Simulation summary

Task: estimate the GGA-PBEsol result for wurtzite GaN with Y on 8.33% of the cation sites ((0001) film at +1% biaxial strain, one quasi-random Ga44Y4N48 cell, lowest unconstrained path found for polarization reversal in 48 formula units) (remark: not checked against measurements).
Answer: energy barrier for polarization reversal 90.4 meV per formula unit

Q: What does DD-RSH-CAM give for Li_i in C (space group Fd-3m) (remark: the carriers may be the host's own; a lower state may be missing; this method missed its lab check)?
A: The charge-state transition level (+/0) referenced to the VBM is 4.92 eV and the charge-state transition level (+/0) under the CBM is 0.63 eV.

Q: What does PBE0-D3(BJ) give for gaseous SnF (remark: spin-orbit coupling is treated only roughly)?
A: The R(Sn-F), central atom-ligand is 1.949 Å, the partial charge on the central Sn from IAO population analysis is 0.61 e and the Q_Bader of the central Sn is 0.75 e.

Task: estimate the LAK on r2SCAN geometries result for a Zn atom (neighbours O at 1.92, 2.10 and 2.11 Å; H at 1.58 Å; nearest metal Ga at 2.94 Å; 1.58 Å from the defect) at an O vacancy holding one H (charge -1; as H on metal; the missing O was bonded to 1 Ga and 3 Zn; nearest metals Zn at 2.0 Å, Ga at 2.0 Å, In at 2.1 Å, Zn at 2.8 Å and Ga at 2.9 Å) in amorphous InGaZnO4 generated with a cooling rate of 3 K/ps (remark: such values missed their lab check; a learned potential made the glass; metals trap two of the electrons, and in HSE06 such forms are almost never as stable as charge +1).
Answer: QCC C_Q for Zn-67 -38.3 MHz and electric-field-gradient (EFG) asymmetry η 0.88

Task: estimate the transition-state theory on rev-vdW-DF2//r2SCAN+rVV10 result for the reaction Ti(NMe2)4 → Ti(NMe2)3* + NMe2* (Ti(NMe2)4 = tetrakis(dimethylamido)titanium) at a full inhibitor layer of acetic acid (bound by AcOH → C2H3O2* + ½ H2; 7.6 per nm²), less one molecule per cell, on bare Ru(0001) slab (cell footprint 1.57 nm², gas pressure set to 10 Pa) (remark: not checked against measurements; a surface atom is drawn up, over an unknown barrier; from a constrained structure, not a true saddle; the final products' energy is unknown; with estimated vibrations).
Answer: log10(net TOF / s⁻¹) at 150 °C, without competing reactions -76.7, log10(net TOF / s⁻¹) at 250 °C, without competing reactions -63.4 and log10(net TOF / s⁻¹) at 350 °C, without competing reactions -54.3

Q: What does ωB97M-V//ωB97X-D3(BJ) give for the gas-phase dissociation SiCl(OMe)3⁻ → SiCl(OMe)2⁻ + OCH3 (remark: not checked against measurements; the ion is at best metastable)?
A: The ΔE_diss(0 K) is 2.30 eV.

Q: What does rev-vdW-DF2//r2SCAN+rVV10 give for Ta(NMe2)5 adsorbed on fluorinated α-Al2O3(0001), with 15.3 bridging F per nm² (coverage 0.73 × 10¹⁴ cm⁻², molecular state) (remark: not checked against measurements)?
A: The adsorption energy E_ads (negative = exothermic) is -0.54 eV.

Q: What does GGA-PBEsol give for BaTiO3 with the perovskite structure ((111) film at 0% biaxial strain, space group Cm, pseudocubic axes a ≤ b ≤ c) (remark: the same calculation in PBEsol on the r2SCAN+rVV10 structure missed its lab check; functionals give different space groups)?
A: The a-axis high-frequency permittivity ε∞ is 6.06, the ion-clamped dielectric constant along b is 5.98 and the ε∞ along c is 6.00.

Q: What does r²SCAN give for Ga on Al's site in zinc-blende AlP (space group F-43m) (neutral)?
A: The Ga displacement from the ideal lattice site is 0.00 Å.

Q: What does r²SCAN give for a substrate-free layer, 1.24 nm thick, parallel to the (100) plane of CoSi2 (space group Fm-3m) (9-atomic-layer slab with two Si-terminated surfaces) (remark: not checked against measurements)?
A: The energy per atom relative to the bulk crystal at 0 K (excess atoms referenced to diamond-structure Si) is 0.249 eV per atom and the E_excess/A_nominal at 0 K (surplus atoms vs. diamond Si) is 1.98 J/m^2.

Task: estimate the transition-state theory on ωB97M-V//r2SCAN+rVV10 result for the reaction O-H* + O-HfCl3* → (O)2HfCl2* + HCl (later ligand exchange; following O-H* + HfCl4 → O-HfCl3* + HCl; the grafted Hf is bonded to one O and one OH of the surface) on amorphous SiO2 surface with an OH density of 4.1 nm⁻² (in-plane supercell area 1.45 nm²) (remark: r2SCAN+rVV10 missed its lab check on barriers; a higher saddle may lie on the way; one patch of a glass that a learned potential made; the products lie above the transition state).
Answer: log₁₀ of the first-order rate constant for barrier crossing at 100 °C, in s⁻¹ 7.3, log₁₀ of the first-order rate constant for barrier crossing at 200 °C, in s⁻¹ 8.7, log₁₀ of the first-order rate constant for barrier crossing at 300 °C, in s⁻¹ 9.6 and log₁₀ of the first-order rate constant for barrier crossing at 400 °C, in s⁻¹ 10.3

Task: estimate the r2SCAN-D4//ωB97X-D3(BJ) result for the gas-phase dissociation WF4Cl2 → WF4Cl + Cl (remark: not checked against measurements).
Answer: bond dissociation energy at 0 K 3.33 eV

Task: estimate the r2SCAN+rVV10 result for the removal of one surface atom as ZrF4(g) on pristine monoclinic ZrO2(-111) slab after adding 5.3 HF per nm² as adsorbate (1.33 nm² slab cell) (remark: not checked against measurements; a rebuilt layer, which a real surface needn't reach; an upper bound).
Answer: lowest removal energy found among the sites, with any ligands supplied by the surface 6.81 eV

Task: estimate the harmonic transition-state theory on optB88-vdW//rev-vdW-DF2 result for the RhSi(011) surface process RhF6* + H* → RhF5* + HF* (terminating layer Si, MnP-type crystal, axis order b < a < c) (remark: the same calculation in rev-vdW-DF2 missed its lab check on barriers; only an estimate, as no saddle converged; further bonds break past the saddle).
Answer: log10 of the forward rate coefficient in s⁻¹ per surface site at 200 °C, for unit coverages of the reactants 0.2, log10 of the forward rate coefficient in s⁻¹ per surface site at 300 °C, for unit coverages of the reactants 2.5, log10 of the forward rate coefficient in s⁻¹ per surface site at 400 °C, for unit coverages of the reactants 4.2 and log10 of the reverse rate constant in s⁻¹ at 300 °C, per site at unit coverages -7.9

Task: estimate the r2SCAN+rVV10//rev-vdW-DF2 result for Ru(CH3NC(CH3)NCH2)(Me-amd)(CO)2 adsorbed on Ru/Si-terminated CsCl-type RuSi(110) (Me-amd: N,N'-dimethylacetamidinate) (remark: the same calculation in rev-vdW-DF2 missed its lab check; some starts fell apart, so it may be short-lived).
Answer: formation energy referenced to solid Ru and gas-phase CH4, NH3, H2O and H2 12.19 eV

Q: What does rev-vdW-DF2//r2SCAN+rVV10 give for TiN(100) slab, initially bare, with F surface coverage of 2.8 atoms per square nanometre (0.71 nm² slab cell)?
A: The φ is 4.72 eV and the work function change upon surface modification is 1.53 eV.

Q: What does B2GP-PLYP-D3(BJ)//ωB97X-D3(BJ) give for the gas-phase dissociative electron attachment e⁻ + MoO2(OH)2 → MoO2(OH) + OH⁻ (remark: not checked against measurements)?
A: The thermochemical onset at 0 K is 2.95 eV.

Q: What does rev-vdW-DF2 give for an ordered monolayer of the thiol C12H26S (R-SH → RS* + ½ H2, R = dodecyl) on unmodified tungsten (110) (remark: this kind of calculation missed its lab check)?
A: The surface coverage that minimizes the energy per molecule (out of 3.54, 4.04 and 4.72) is 3.54 molecules/nm².

Task: estimate the RPBE//rev-vdW-DF2 result for the reaction cyclo[CH(SiCl)CHCHCHCH]* → (Cp)* + SiCl* on Si-terminated hexagonal MoSi2(10-11).
Answer: energy barrier for the surface reaction from the adsorbed initial state 0.81 eV

Q: What does r2SCAN+rVV10 give for t-phase HfO2 (space group P42/nmc) with 12.5 cation% Ga and 12.5 cation% Nb (fully relaxed Hf24Ga4Nb4O64 supercell, one special quasi-random structure) (remark: this method missed its lab check; the tetragonal cell is distorted, and is tetragonal only on average; the cell is held, and may deform if free; linear only in small fields)?
A: The mean static relative permittivity at constant strain is 44.1, the lowest principal static dielectric constant at constant strain is 18.3, the intermediate principal component of the static permittivity tensor (clamped) is 55.4 and the highest principal static relative permittivity at constant strain is 58.7.

Task: estimate the scalar-relativistic r2SCAN result for the neon–potassium neutral-atom pair in isolation (spin treatment: unrestricted, state: lowest found).
Answer: ⟨S²⟩ at 2.6 Å 0.75, ⟨S²⟩ at 2.8 Å 0.75 and ⟨S²⟩ at 3 Å 0.75

Task: estimate the ωB97M-V without VV10//ωB97X-D3(BJ) result for gaseous IrF3 (name: iridium trifluoride) (remark: not checked against measurements).
Answer: static electronic polarizability (αxx + αyy + αzz)/3 5.58 Å^3

Task: estimate the RPBE//r2SCAN+rVV10 result for the reaction Cl(g) → Cl(surface) on clean Mo(110) surface after uptake of 4.8 Cl atoms/nm² (0.84 nm² slab cell) (remark: r2SCAN+rVV10 missed its lab check).
Answer: avg. reaction energy, zero to current coverage -3.81 eV

Task: estimate the optB88-vdW//rev-vdW-DF2 result for Al(CH3CH(CH2)CH3)3I adsorbed on Al-terminated θ-CuAl2(001) (remark: the same calculation in rev-vdW-DF2 missed its lab check).
Answer: E_f (vs. Al(s), CH4(g), HI(g), H2(g)) 4.32 eV